Simulation summary

## HfP2S8 (space group P-4n2)
r2SCAN+rVV10 results
formation energy from the elements: -0.7 eV per atom